{"formula": "BST50", "sg": "Fm-3m", "case": "uniaxial strain ε = -4.5% along [111]", "xc": "BLYP", "effective mass of electrons [m_0]": 0.55}
{"formula": "Y2GaAlO6", "sg": "P-6m2", "xc": "mBJ", "effective mass of electrons [m_0]": 0.58}
{"formula": "CsReS4", "sg": "I4_1/amd", "xc": "PBE", "effective mass of electrons [m_0]": 0.95}
{"formula": "Ga2Al3P3As2", "sg": "R3m", "case": "ε_biax = +1.5% in the (0001) plane, all other strains zero", "xc": "PBEsol+D3", "effective mass of electrons [m_0]": 0.11}
{"formula": "InBAlN3", "sg": "P2_1", "xc": "PBE", "effective mass of electrons [m_0]": 0.37}
{"formula": "Lu4Ag2LiCuS8", "sg": "Cm", "case": "-2.25% biaxial strain in the (001) plane, other dimensions held", "xc": "PBEsol+D3(BJ)", "remark": "doubtful", "effective mass of electrons [m_0]": 0.67}
{"formula": "indium(I) iodide", "case": "freestanding sheet", "xc": "LDA", "effective mass of electrons [m_0]": 0.20}
{"formula": "Al4SeS3", "sg": "P3m1", "case": "keeping the Ga4SeS3 lattice", "xc": "r2SCAN", "effective mass of electrons [m_0]": 0.48}
{"formula": "W3MoO12", "sg": "I4mm", "case": "uniaxial strain ε = -0.8% along [110]", "xc": "r2SCAN", "effective mass of electrons [m_0]": 0.27}
{"formula": "Ba3ZrTi2O9", "sg": "P4mm", "case": "uniaxial strain ε = +1.2% along [100]", "xc": "PBEsol", "effective mass of electrons [m_0]": 0.65}
{"formula": "SrMg2F6", "sg": "P-3m1", "xc": "PBEsol", "effective mass of electrons [m_0]": 0.49}
{"formula": "ZnSn3O4", "sg": "Pmm2", "xc": "PBEsol", "effective mass of electrons [m_0]": 0.48}
{"formula": "14H-silicon carbide", "case": "+0.8% (0001) biaxial strain", "xc": "GFN1-xTB (tight binding)", "effective mass of electrons [m_0]": 0.65, "experiment": "unstrained SiC (phase not stated): electron mass = 0.6 m_e"}
{"formula": "In5AlP4As2", "sg": "Cm", "case": "+3% (001) biaxial strain", "xc": "PBE+D3(BJ)", "remark": "doubtful: the gap is so narrow that the bands may be inverted", "effective mass of electrons [m_0]": 0.04}
{"formula": "K2GeBr6", "sg": "P4/mnc", "case": "keeping the K2SnBr6 lattice", "xc": "r2SCAN", "effective mass of electrons [m_0]": 0.54}
{"formula": "zirconium dioxide", "sg": "Fm-3m", "case": "keeping the CeO2 lattice", "xc": "PBE", "effective mass of electrons [m_0]": 1.03}
{"formula": "HfSi2N4", "sg": "Cc", "xc": "PBE", "effective mass of electrons [m_0]": 0.48}
{"formula": "Mg2Cd3ZnTe6", "sg": "C222", "case": "uniaxial strain ε = +1% along [100]", "xc": "PBE", "effective mass of electrons [m_0]": 0.10}
{"formula": "zirconium germanate", "sg": "Pmn2_1", "case": "-1.5% (100) biaxial strain", "xc": "PBE", "effective mass of electrons [m_0]": 0.40}
{"formula": "CdCl2-type nickel(II) chloride", "case": "-2% (0001) biaxial strain", "xc": "vdW-DF-C09", "remark": "doubtful", "effective mass of electrons [m_0]": 1.42}
{"formula": "SnGeS2Se2", "sg": "Pm", "xc": "PBE+D3(BJ)", "remark": "doubtful: the gap is so narrow that the bands may be inverted", "effective mass of electrons [m_0]": 0.41}
{"formula": "Mg4GeSiO8", "sg": "F-43m", "xc": "PBEsol", "effective mass of electrons [m_0]": 0.36}
{"formula": "karrooite (MgTi2O5)", "sg": "Cmcm", "case": "+1% biaxial strain in the (100) plane", "xc": "r2SCAN", "remark": "doubtful", "effective mass of electrons [m_0]": 1.95}
{"formula": "GaTaC2", "sg": "P63mc", "xc": "RPBE", "effective mass of electrons [m_0]": 0.59}